Computed values

[r2SCAN+rVV10] bare TiO2 anatase (101) surface, surface O atom (bonded to 2 Ti, and to Hf of the adsorbate; level with the adsorbate-free surface's top heavy atom; one of 3 alike) beside the adsorbed product of the step Hf(NMe2)3* → Hf(NMe2)2* + NMe2* (earlier: Hf(NMe2)4 dissociates at its bond to NMe2), adsorbate coverage of 0.86 per nm² (remark: the product may have lower forms): O-Ti bond length (min) = 1.85 Å, length of the longest oxygen–titanium bond = 2.09 Å, d(O–Hf_ads) = 2.11 Å
[r2SCAN+rVV10] TiN(111), with a full layer of O in the places of the next N, and H on one O in three, surface O atom (bonded to 3 Ti, and to Hf of the adsorbate; 0.2 Å above the adsorbate-free surface's top heavy atom) beside reacted Hf(NEtMe)4 (turned into C12H35HfN4 (with H3 from the slab, on O)), coverage 0.62 per nm² (remark: an idealized termination; other products may be lower): O-Ti bond length (min) = 2.19 Å, length of the longest oxygen–titanium bond = 2.22 Å, d(O–Hf_ads) = 2.05 Å